Simulation summary

Formula, Space group, Case, Theory, Remark, Result
Sr2TiTaO6, Fm-3m, "neutral Sr-on-Ti antisite, 40-atom cell", GGA-PBEsol, -, density of electronic states g(E) within roughly 0.4 eV on either side of the Fermi level 0.113 states/eV per atom
orthorhombic GeSe, -, "Ge-site Fe, sublattice concentration 1/16", r²SCAN+rVV10, -, lattice parameter a 11.02 Å; length of lattice vector b 3.804 Å; unit-cell edge length c 4.542 Å; mean distance between the dopant and its 3 nearest neighbours 2.399 Å; relative variation of the volume per atom 0.054 %
Fe4Pt2Pd3, C2/m, "(100) surface, 12.0 Å film", r²SCAN, -, electron work function 4.45 eV
(100)-oriented tetragonal YNiP2 surface, "I-4m2, #119", 5.7 Å slab, HSE, doubtful: it includes the strain energy of another functional's geometry, surface energy σ 1.69 J/m2
orthorhombic K2AuBi, "Cmcm, #63", "Bi-site Si, sublattice concentration 1/8", r²SCAN+D3(BJ)-ATM, -, ΔE_sub 1.37 eV
RhAuIn4, -, "film, in (101) orientation,, film thickness ~7 Å, {111}-oriented with respect to the parent cubic axes, Tl in place of the outermost In", HSE, -, electron work function 3.93 eV
HfSeH2, R3m, -, PET-OMAD-S (machine-learned potential), -, mean atomic volume 11.6 Å³ per atom
orthorhombic Ti4Ni2P3, "Amm2, #38", "neutral Ti monovacancy (site 3 of 3), calculated in a cell of 36 atoms", HSEsol, -, density of electronic states g(E) within roughly 0.4 eV on either side of the Fermi level 0.408 states/eV per atom
rhombohedral Ti2HfNb2C5, "R3m, #160", -, HSE12, -, density of electronic states g(E) within roughly 0.4 eV on either side of the Fermi level 0.184 states/eV per atom
(001)-oriented tetragonal MnAlSi surface, "P4/nmm, #129", 11.4 Å slab, HSE, -, magnetic moment per atom 1.14 Bohr magnetons per atom
AgCu2, Fd-3m, -, r²SCAN, -, lattice parameter a 6.876 Å
LaTiGe, P4/nmm, "(100) surface, 10.3 Å film", HSE12s, -, calculated E_gap 0.00 eV